First-principles data

Task: estimate the RPBE//rev-vdW-DF2 result for the reaction Ir(acac)(CO)2* + O* → Ir(acac)(CO)* + CO2* on Ir(211) (acac: acetylacetonate) (remark: this method puts whole depositions too far uphill).
Answer: reaction energy relative to isolated adsorbed species, without coadsorbate interactions 0.54 eV

Q: What does LDA give for wurtzite-structure ZnO with 25% of its cation sites occupied by Cd ((0001) film, in-plane biaxial strain -1%, a single quasi-random Zn36Cd12O48 configuration) (remark: not checked against measurements; the gap is narrow, which makes responses unsure)?
A: The longitudinal bulk acoustic wave velocity along the c axis, open circuit is 6.10 km/s.

Task: estimate the HSE06 result for Ir on Al's site in alpha-Al2O3 (space group R-3c) (net spin 3 μB at charge +3 and 2 μB at charge +2).
Answer: E(3+/2+) - E_VBM 0.23 eV and E_CBM - E(3+/2+) 7.88 eV

Task: estimate the HSE06 on r2SCAN geometries result for a Zn atom (bonded to 4 O at 1.90 to 2.11 Å) in amorphous In-Ga-Zn-O (In:Ga:Zn = 2:1:3) (quenched structure 1, no defects) (remark: such values missed their lab check; a learned potential made the glass).
Answer: ⁶⁷Zn NMR quadrupolar coupling parameter C_Q 25.3 MHz

Task: estimate the DD-PBE0 on HSE06 geometries result for a hafnium–oxygen divacancy (VHf–VO) in polar orthorhombic hafnium dioxide (space group Pca2_1, No. 29) (charge -3, spin 1/2, on the O site with 3 Hf at a mean 2.10 Å, about C1 symmetry, nucleus: O with 4 Hf at 2.11 to 2.30 Å, 2.22 Å from the atom with the most spin) (remark: the electron may be partly the host's own).
Answer: ¹⁷O isotropic hyperfine coupling constant -21.8 MHz, anisotropic part b of the ¹⁷O hyperfine interaction (A∥ = a_iso + 2b) -5.46 MHz, ¹⁷O nuclear quadrupole coupling e²Qq/h -1.19 MHz and Voronoi atomic spin population ρ 0.085 electrons

Q: What does transition-state theory on optB88-vdW//r2SCAN+rVV10 give for the reaction HfCl4 → HfCl3* + Cl* at a full inhibitor layer of butylphosphonic acid (bound by BuPO3H2 → PC4H10O3* + ½ H2; 5.4 per nm²) on bare tungsten(110) (10 Pa gas pressure, 1.48 nm² cell) (remark: not checked against measurements; from a constrained structure, not a true saddle; includes a rearrangement of the surface; the inhibitors move aside, over an unknown barrier; the top may be a constrained point on the way into the layer; with estimated vibrations)?
A: The common logarithm of the rate coefficient for the reverse process (per second) at 250 °C is -2.5.

Q: What does PBEsol (partly with r2SCAN force constants) + T-matrix and Boltzmann transport give for In on Ga's site in β-Ga2O3 (space group C2/m) (octahedral Ga site, neutral, 1e20 defects/cm³) (remark: the same calculation in r2SCAN missed its lab check)?
A: The average phonon-defect relaxation rate 1/τ at 1.5 THz, force-constant change only is 0.46 ns⁻¹, the average phonon-defect relaxation rate 1/τ at 2 THz, force-constant change only is 1.9 ns⁻¹, the average phonon-defect relaxation rate 1/τ at 3 THz, force-constant change only is 15 ns⁻¹, the average phonon-defect relaxation rate 1/τ at 4 THz, force-constant change only is 20 ns⁻¹ and the average phonon-defect relaxation rate 1/τ at 6 THz, force-constant change only is 22 ns⁻¹.

Q: What does RPBE//rev-vdW-DF2 give for adsorbed SiF3N(CH3)2 on Si-terminated tetragonal MoSi2(112) (remark: the same calculation in rev-vdW-DF2 missed its lab check)?
A: The adsorption energy E_ads (negative = bound) is 0.20 eV and the E_form relative to CH4, NH3, SiH4, HF and H2 gases is -1.44 eV.

Q: What does r2SCAN on HSE06 geometries give for the N–H complex (N(O)–H(i)) in quartz (silicon dioxide) (space group P3_221, No. 154) (charge +1, spin 1/2, about C1 symmetry, nucleus: O with 2 Si at 1.61 to 1.62 Å, 3.26 Å from the atom with the most spin)?
A: The ¹⁷O nuclear quadrupole coupling e²Qq/h is -4.97 MHz and the Voronoi atomic spin population ρ is 0.007 electrons.

Q: What does r2SCAN+rVV10 give for a freestanding Hf0.5Zr0.5O2 membrane with (101) faces and 5 cation layers, derived from the tetragonal P42/nmc polymorph (bare slab biaxially strained by +1.5%, Hf and Zr on alternating cation planes, indices based on a 3.6 × 3.6 × 5.2 Å unit cell) (remark: not checked against measurements; it may have no barrier to the lower form; only metastable)?
A: The surface energy per unit area (mean of both faces, relative to the equally strained crystal) is 1.58 J/m^2, the energy with respect to strain-free monoclinic bulk (P21/c) is 561.8 meV per cation, the E − E_min (E_min: lowest energy found for this film) is 18 meV per cation and the vacuum level offset ΔE_vac (positive polar face minus negative polar face) is -0.07 eV.

Task: estimate the ωB97M(2) with measured sublimation enthalpies and rev-vdW-DF2's formation energy of the solid result for the reaction 3 Al(CH3CH(CH2)CH3)3(g) + Cu(P(CH3)3)(acac)(g) → CuAl2(s) + Al(CH3CH(CH2)CH3)2(acac)(g) + 7 CH3C(CH2)CH3(g) + P(CH3)3(g) + 7/2 H2(g) (acac: acetylacetonate) (remark: the same calculation in ωB97M-V missed its lab check).
Answer: ΔH_rxn(298 K) 2.26 eV

Q: What does r2SCAN on HSE06 geometries give for the As–C complex (As(Si)–C(i)) in diamond cubic silicon (charge 0, spin 1/2, about Cs symmetry, nucleus: As with 1 C at 1.90 Å and 2 Si at 2.34 Å, part of the defect, 1.9 Å from the atom with the most spin) (remark: sensitive to the k-mesh; the isotropic part lacks core polarization; in a test radical the isotropic part was over 25% off the all-electron value)?
A: The ⁷⁵As isotropic hfcc is -0.49 MHz and the axial component T of the As-75 hyperfine tensor (A∥ = a_iso + 2T) is -4.99 MHz.

Q: What does PBE0-D3(BJ)//ωB97X-D3(BJ) give for the gas-phase reaction WF6 + Si(NH2)4 → W(NHSi(NH2)3)F5 + HF (second reactant: a molecular model of an amino group; surface modeled: silicon nitride) (remark: not checked against measurements)?
A: The ΔH_rxn at 298 K is 27.4 kJ mol⁻¹.

Q: What does HSE06 on r2SCAN geometries give for an O atom (bonded to 3 In and 1 Ga at 1.86 to 2.26 Å) in amorphous indium-gallium oxide (3:1 In:Ga) (quenched structure 2, no defects) (remark: such values missed their lab check; a learned potential made the glass)?
A: The ¹⁷O NMR quadrupolar coupling parameter C_Q is -2.36 MHz.

Task: estimate the LDA result for wurtzite GaN with Ge on 18.8% of the cation sites and compensating vacancies on 6.25% of the cation sites (stress-free, one quasi-random Ga36Ge9N48 cell) (remark: not checked against measurements).
Answer: basal-plane static dielectric constant at fixed strain 9.98 and static dielectric constant along c at fixed strain 11.07

Q: What does PBEsol on r2SCAN+rVV10 geometries give for ferroelectric t-PbTiO3(001) (P4mm) between (001)-oriented platinum plates with no voltage across them (17 cation planes thick, ending in PbO, fcc Pt strained to fit the film, abrupt single-domain model, with Ca in place of all the outermost cations at its top interface, polarized away from the top interface) (remark: not checked against measurements)?
A: The ΔΦBn (top interface, vs. stoichiometric interface) is 0.17 eV.

Q: What does PBE0-D3(BJ)//ωB97X-D3(BJ) give for the process e⁻ + CoCl2(AsH3) → CoCl2⁻ + AsH3 (DEA, gas phase) (remark: not checked against measurements)?
A: The 0 K thermochemical threshold energy is -1.82 eV.

Task: estimate the B2GP-PLYP-D3(BJ)//ωB97X-D3(BJ) result for electron-impact dissociative attachment of NFCl gas forming NF and Cl⁻ (remark: not checked against measurements).
Answer: 0 K thermochemical threshold energy -1.65 eV

Task: estimate the PBE0-D3(BJ)//ωB97X-D3(BJ) result for the gas-phase dissociative electron attachment e⁻ + SH(NEt2) → SH⁻ + NEt2 (remark: not checked against measurements).
Answer: 0 K thermochemical threshold energy 0.22 eV

Q: What does binary-encounter-Bethe (BEB) theory on Hartree-Fock orbitals with an ωB97M-V threshold give for gaseous BMe3(NMe3) (name: trimethyl(trimethylamine)boron) (remark: not checked against measurements)?
A: The maximum of the total ionization cross section σ_ion(E) for electron collisions is 21.8 Å² and the energy of the electron-impact ionisation cross-section maximum is 74 eV.

Task: estimate the PBE0-D3(BJ)//ωB97X-D3(BJ) result for the product complex of the gas-phase protolysis Ir(MeCp)(chd) + HI → Ir(chd)I + MeCpH (singlet; MeCpH: 1-methylcyclopentadiene, chd: 1,3-cyclohexadiene) (remark: not checked against measurements).
Answer: enthalpy relative to the separated reactants at 298 K -65.4 kJ mol⁻¹

Q: What does harmonic transition-state theory on RPBE//rev-vdW-DF2 give for SiCl3I* → SiCl3* + I* on Co/Si-terminated CoSi(100) (remark: the reactant is unbound in this method, so this means little)?
A: The decadic logarithm of the forward rate coefficient in s⁻¹ at 200 °C is 10.7, the decadic logarithm of the forward rate coefficient in s⁻¹ at 300 °C is 11.1 and the decadic logarithm of the forward rate coefficient in s⁻¹ at 400 °C is 11.3.

Task: estimate the r2SCAN+rVV10 result for the reaction Si-N + CH3OH → Si-OCH3 + H-N of one molecule with one Si-N bond in a-SiCN:H (39 at.% H, Si36N22C28H54) (at one 1.77 Å bond picked as typical, with the attacked Si bonded to 1 N and 3 C, and the leaving N to 3 Si at angles of 113° and 119° to the bond, with the molecule beside it, before it reacts) (remark: the glass is a bond-switching model).
Answer: separation between the Si under attack and the departing N 1.78 angstrom, distance between the attacked Si and the O of the molecule 3.71 angstrom, distance d(O–H) between the molecule's O and the H being transferred 0.98 angstrom and r(leaving N···transferred H) 2.01 angstrom

Q: What does r2SCAN+rVV10 give for one Ar atom in amorphous HfSiO4 (at one cell's lowest site, centred 2.63 Å from the nearest atom of the undisturbed glass, closest contact Ar to O 2.77 Å, at rest) (remark: a learned potential made the glass)?
A: The highest harmonic eigenfrequency of the guest with the glass immobilised is 170 cm^-1, the 2nd highest harmonic normal-mode frequency of the gas species with the glass network fixed is 90 cm^-1 and the 3rd highest guest harmonic frequency in the frozen-host approximation is 70 cm^-1.